scalar-relativistic MP2 run on isolated neutral Zn–Re atom pair, lowest state found, referenced to the free atoms (remark: not checked against measurements; lacks spin-orbit coupling, which matters here) finished: pair potential V(r) at r = 1 Å = 165.6 eV, pair potential V(r) at r = 1.1 Å = 104.3 eV, pair potential V(r) at r = 1.2 Å = 66.86 eV, pair potential V(r) at r = 1.3 Å = 43.63 eV, pair potential V(r) at r = 1.6 Å = 13.24 eV, pair potential V(r) at r = 1.8 Å = 6.073 eV